Simulation summary

elementary step AlHI2* → AlI2* + H* at the Al/Co-terminated (110) surface of CoAl / harmonic transition-state theory on optB88-vdW//rev-vdW-DF2 (remark: the same calculation in rev-vdW-DF2 missed its lab check on barriers; only an estimate, as no saddle converged) / common logarithm of the reaction probability per molecule striking the surface from the gas at 300 °C 0.0
amorphous Si3N4 surface with 4.3 NH2 nm⁻² and 4.3 NH nm⁻², reaction N-H* + Hf(NO3)4 → N-Hf(NO3)3* + HNO3, 1.16 nm² cell, gas at 10 Pa / transition-state theory on r2SCAN+rVV10 (remark: this method missed its lab check on sticking probabilities; crowded by its periodic images; its edge-sharing tetrahedra may be unusually reactive; one patch of a glass that a learned potential made; the slab has a lower form) / Arrhenius activation energy of the reaction from the adsorbed state at 250 °C 1.05 eV / log10 of the attempt frequency for reaction from the adsorbed state in s⁻¹ at 250 °C 12.2 / log10 k_fwd (k_fwd in s⁻¹, adsorbed reactant) at 250 °C 2.1 / lg(k_rev/s⁻¹), T = 250 °C 11.8 / log10 of the probability of reaction per gas-surface collision at 250 °C -0.7
low-density a-InGaZnO4 model with ρ = 4.75 g·cm⁻³, H atom (of a hydroxyl; nearest O at 0.982 and 1.92 Å; its O has Zn at 2.02 Å (which has 4 O), In at 2.09 Å (5 O)) at interstitial H (charge -1; as a hydroxyl; nearest metals Zn at 2.4 Å, In at 2.6 Å, In at 2.6 Å, In at 2.9 Å and Zn at 3.2 Å) / LAK on r2SCAN geometries (remark: such values missed their lab check, which had only other elements; a learned potential made the glass; it may ionize in a larger cell; metals trap two of the electrons, and in HSE06 such forms are almost never as stable as charge +1) / NQCC C_Q for ²H 0.241 MHz / asymmetry ηQ of the quadrupole coupling tensor 0.04
formation of GeCl(OH)2(SiH3) and SiH3Cl from Cl2 and Ge(OH)2(SiH3)2 in aqueous solution, undissociated molecules at 1 mol/L in pure water, no explicit solvent / DLPNO-CCSD(T)/CBS//B3LYP-D4 plus ωB97M-V/SMD solvation (remark: checked against only a few measurements) / ΔrG(25 °C) -348.5 kJ/mol
wurtzite-type Al0.67Sc0.33N with lanthanum substituted on 12.5% of the cation sites, stress-free, one quasi-random Al26Sc16La6N48 cell, lowest unconstrained path found for polarization reversal in 48 formula units / DFT (PBEsol) (remark: not checked against measurements) / energy barrier for polarization reversal 37.5 meV per formula unit
gaseous NbOCl3, name: trichlorooxoniobium / binary-encounter-Bethe (BEB) theory on Hartree-Fock orbitals with an ωB97M-V threshold (remark: not checked against measurements; Hartree-Fock's electronic state may differ from DFT's) / σ_max (total electron-impact ionization) 13.1 Å² / electron energy at the ionization cross section maximum 79 eV
the gas-phase reaction BMe2(OSiMe3) → BMe2 + OSiMe3 / a collision-limit estimate on PBE0-D3(BJ) (remark: not checked against measurements) / log10 of an upper bound on the high-pressure rate constant in s⁻¹ at 200 °C -46.6 / log10 of an upper bound on the high-pressure rate constant in s⁻¹ at 300 °C -35.0 / log10 of an upper bound on the high-pressure rate constant in s⁻¹ at 400 °C -26.8
H2S on an unpassivated Si(100) wafer surface, p(2×2) with buckled dimers, coverage 0.85 per nm², intact / rev-vdW-DF2//r2SCAN+rVV10 (remark: the same calculation in r2SCAN+rVV10 missed its lab check; at best metastable, as a reacted form is lower in r2SCAN+rVV10) / adsorption energy, defined as E(adsorbate/surface) − E(surface) − E(free adsorbate) -0.92 eV
gaseous Ta(CH3O)Cl4 / ωB97X-D3(BJ) / electric dipole moment 4.21 D
adsorbed Pd 4-mer on O-modified Ru(0001) (2×2 adlayer, θ = 1/4, hcp threefold sites), unreacted with the surface / RPBE (remark: the same calculation in r2SCAN+rVV10 missed its lab check; a larger cell may hold a lower, longer shape; rests on an intact structure that is metastable against reacting with the surface) / energy of the heaped or upright form less the flat-lying form 0.66 eV
amorphous SiO2 with 4.1 OH/nm², reaction [C4H9O3P]H* + HfCp2Me2 → [C4H9O3P]Hf(C5H5)2Me* + CH4 (HfCp2Me2 = bis(cyclopentadienyl)dimethylhafnium) at a full inhibitor layer of butylphosphonic acid (bound by BuPO3H2 + OH* → PC4H10O3* + H2O; 3.4 per nm²), less one molecule per cell,, 1.45 nm² cell / rev-vdW-DF2//r2SCAN+rVV10 (remark: not checked against measurements; one patch of a glass that a learned potential made; the slab has a lower form) / transition-state energy referenced to the reactants at infinite separation -0.05 eV / activation barrier from the adsorbed state 0.71 eV / E(adsorbed products) − E(separated reactants) -2.70 eV / reaction energy from the separated reactants to the separated products -2.44 eV
gaseous RhO3⁻, triplet, anion of: rhodium trioxide / ωB97X-D3(BJ) / harmonic normal-mode frequency no. 1 of 6 counted from the lowest 234 cm⁻¹ / harmonic normal-mode frequency no. 2 of 6 counted from the lowest 290 cm⁻¹ / harmonic normal-mode frequency no. 3 of 6 counted from the lowest 290 cm⁻¹ / harmonic normal-mode frequency no. 4 of 6 counted from the lowest 851 cm⁻¹ / harmonic normal-mode frequency no. 5 of 6 counted from the lowest 852 cm⁻¹ / harmonic normal-mode frequency no. 6 of 6 counted from the lowest 912 cm⁻¹
RuO4 on defective single-layer MoS2 (unsupported), with 1 in 16 S sites of the top S layer vacant, coverage 0.72 per nm², reacted: split into RuO3 (unbound) and O (on Mo), 1 Ru-O bond opened / rev-vdW-DF2//r2SCAN+rVV10 (remark: not checked against measurements; other products may be lower) / reactive adsorption energy relative to the gas-phase molecule (negative = exothermic) -2.57 eV
gaseous Sb(SiMe3)2, name: bis(trimethylsilyl)antimony / B2GP-PLYP-D3(BJ)//ωB97X-D3(BJ) (remark: not checked against measurements; spin-contaminated) / vertical ionization potential 7.45 eV
a-In–Ga–Zn–O with cation ratio In:Ga:Zn = 3:1:2, Ga atom (bonded to 6 O at 1.97 to 2.04 Å), defect-free, quenched sample 3 / LAK on r2SCAN geometries (remark: such values missed their lab check; a learned potential made the glass) / gallium-71 quadrupolar coupling C_Q -6.6 MHz
CCHCC adsorbate on W(110) / rev-vdW-DF2 (remark: this method missed its lab check) / formation energy (reference species: CH4(g), H2(g)) 3.29 eV